1. HfZr2Nb2N5 (R3m), -0.8% biaxial strain in the (0001) plane: revTPSS computed band gap 0.0 eV
2. TiHf4C2N3 (R3m, rhombohedral): DFT (PBEsol) formation energy -1.5 eV per atom
3. CdZnSe2 (P3m1): CHGNet 0.3.0+D3(BJ) (machine-learned potential) (remark: without LO-TO splitting) highest zone-center phonon 191 cm⁻¹
4. In4GaAs3Sb2 (Cm), +0.8% biaxial strain in the (010) plane: PET-OMAD-S+D3(BJ) (machine-learned potential) energy relative to the unstrained cell 1.084 meV/atom, mean in-plane stress, positive in tension 0.759 GPa
5. Hg2Sb2Te5 (P-3m1), P-3m1 order with 43% unlike pairs: PET-MAD-S 1.6 (machine-learned potential) formation energy -0.1 eV per atom
6. MoZrO5 (Pm, monoclinic), under biaxial strain of +2% in the (010) plane: PBE0@PBE computed band gap 3.3 eV
7. MgGeN2 (P21/c), +1% biaxial strain in the (010) plane: DFT (PBEsol) longest distance from N to its first shell of neighbours 2.140 Å, strain normal to the (010) plane -1.023 %
8. In3P2As (P3m1, trigonal): PBE0+D3(BJ) computed smallest direct gap 1.350 eV
9. Si3Sb4 (I-43d, cubic): PET-MAD-S 1.6 (machine-learned potential) bulk modulus 37 GPa
10. Fe2RuNi2 (R-3m): DFT-LDA computed band gap 0.0 eV
11. SnSiGe2 (R3m, rhombohedral), under biaxial strain of -3% in the (0001) plane: DFT (PBEsol) lattice constant a 3.994 Å, lattice constant c 41.13 Å, density 5.121 g/cm³, mean distance to the nearest neighbour 2.454 Å, shortest distance from Si to its first shell of neighbours 2.381 Å, longest distance from Si to its first shell of neighbours 2.430 Å
12. PbSn (F-43m): PET-OMat-S (machine-learned potential) volume 40 Å³ per atom
13. Y4PTe3 (Pm-3m, cubic): SevenNet-l3i5 (machine-learned potential) bulk modulus 65 GPa
14. ReSSe, two-dimensional (2D) nanosheet: DFT (PBEsol) density of states within about 0.2 eV of the Fermi level 0.555 states/eV per atom, mean in-plane Young's modulus of the sheet 123.7 N/m
15. NaCl-type SrTe, (111) biaxial strain, ε∥ = -3.6%, ε⊥ = 0: DFT (PBEsol) lowest optical phonon at the zone centre (negative if imaginary) 136.1 cm⁻¹, mean electronic relative permittivity 6.557, long-wavelength refractive index (mean over directions) 2.561, birefringence (extraordinary less ordinary index) 0.005; vs observed: unstrained SrTe (Fm-3m): refractive index 2.408 (at 589 nm)
16. Ge4SSeTe2 (Pm), -1.6% biaxial strain in the (001) plane: HSE06 hybrid DFT computed band gap 0.5 eV
17. ZrMnO3 (R-3, rhombohedral): AM05 largest spin moment on one atom 4.375 μB
18. BiBaNa (P-62m, hexagonal), under biaxial strain of +0.75% in the (0001) plane: HSE06@PBE computed band gap 0.9 eV
19. Ga6Ni2B4O17 (Cm, monoclinic): PBE+U formation energy -2.3 eV per atom
20. WTaC2 (P4/mmm, tetragonal), (001) biaxial strain, ε∥ = +1.5%, ε⊥ = 0: RPBE density of states within about 0.2 eV of the Fermi level 0.410 states/eV per atom, mean Fermi velocity 8.234 10⁵ m/s
21. Nb2CN (P3m1, trigonal): PET-OMat-S (machine-learned potential) formation energy -0.8 eV per atom
22. L10 FeNi: DFT (PBE) magnetic moment 1.6 μB per atom; vs observed: Fe0.5Ni0.5 (alloy, Fm-3m): saturation moment per atom 1.56 μB (single crystal, 300 K, disordered, volume magnetization)
23. Zn11Cd (Pmm2, orthorhombic): DFT (PBE) volume 16 Å³ per atom
24. Ca2V2CrO8 (C2/m): PBE+U magnetic moment 0.3 μB per atom